* a-InGaZnO4, O atom (neighbours Ga at 1.86 Å (which has 4 O), Zn at 1.99 Å (4 O), In at 2.14 Å (6 O); 2.71 Å from the defect) at an O vacancy (charge 0; the missing O was bonded to 3 In and 1 Zn; nearest metals In at 1.5 Å, In at 2.0 Å, In at 2.4 Å, Zn at 2.5 Å and Zn at 3.1 Å): r2SCAN (remark: such values missed their lab check; a learned potential made the glass) ¹⁷O C_Q 3.66 MHz, quadrupole asymmetry parameter η 0.59